Calculated properties

bare monoclinic HfO2(001), F atom (bonded to W, and to 2 Hf of the surface; one of 2 alike) of intact adsorbed WF6, coverage 0.95 per nm² by PBEsol ΔSCF on r²SCAN+rVV10 geometries (remark: its lab check passed, but had no case like this; the surface is metastable, as it has a lower form; at best metastable, as a reacted form is lower; a bond of the surface opens) -> core-level F 1s binding energy (from the vacuum level of the adsorbate-free surface, calibrated to one measured line) 691.88 eV